* Ni2InSb (Pmn21), (100) surface, 5.8 Å film: GGA-PBE surface energy 1.19 J/m²
* zinc-blende SiGe (F-43m), (110) surface, 15.7 Å film, hydrogen-capped: PBE0@PBE ionization potential 5.10 eV
* Y3In2N5 (R-3m), (11-20) surface, 3.4 Å film: HSE electron affinity 2.65 eV
* SnPb₃O₄ (I4mm, tetragonal): r2SCAN+rVV10 energy of formation -1.41 eV per atom
* InAl3N3As (P3m1), neutral As-on-N antisite (next to 1 Al), under +3% of biaxial strain in the (0001) plane (on the ordered crystal's own axes), 32-atom cell: GGA-PBEsol density of states within about 0.4 eV of the Fermi level 0.110 states/eV per atom
* Pt3NiAl6 (P3m1): GGA-PBE density of states within about 0.4 eV of the Fermi level 0.216 states/eV per atom
* SiO₂ (silicon(IV) oxide), film with its surfaces parallel to the (10-10) planes, about 7 Å thick, with sulfur in place of the outermost oxygen: GGA-PBEsol ionization potential 6.58 eV
* ReWMoO₉ (P3m1, trigonal): optB88-vdW energy of formation -2.15 eV per atom
* ScInN₂ (I4₁/amd, tetragonal): revTPSS (remark: doubtful: it includes the strain energy of another functional's geometry) energy of formation -0.85 eV per atom
* Y₂Si₃N₄O₃(100) surface (P-42₁m, tetragonal), slab thickness = 11.5 Å: WC ionization potential 4.48 eV
* Li₃Ag (Pm-3m, cubic): GGA-PBEsol density 3.252 g/cm³, mean distance to the nearest neighbour 2.853 Å, lattice constant a 4.035 Å, mean distance from Li to its 12 nearest neighbours 2.853 Å, mean distance from Ag to its 12 nearest neighbours 2.853 Å
* In2AlGaZn2O8 (R3m): PBE+D3 (remark: doubtful: it includes the strain energy of another functional's geometry) energy of formation -1.92 eV per atom
* SiC (carborundum) (P-6m2, hexagonal), atomically thin sheet, thickness 1 layer: PBE0@PBE ionization potential 5.85 eV [lab value: SiC (cubic, F-43m): ionisation energy 7 eV (photoemission threshold)]
* ZrSiO₄ (zirconium(IV) silicate) (Cmmm, orthorhombic): GGA-PBE bulk modulus 231 GPa [lab value: ZrSiO4 (zircon, I41/amd): bulk modulus 227.98 GPa (single crystal, 298 K, adiabatic, Hill average from single-crystal elastic constants, ultrasonic pulse)]
* Sn₄As₃P (Pm-3m, cubic), neutral As-site vacancy (V_As), 32-site supercell, all Δμ = 0 relative to the elemental phases: r²SCAN defect formation energy 1.21 eV
* BaHfO₂S (P4mm, tetragonal), neutral interstitial Hf (Hfᵢ), 30-site supercell, all Δμ = 0 relative to the elemental phases: r²SCAN (remark: doubtful: it includes the strain energy of another functional's geometry) defect formation energy 3.48 eV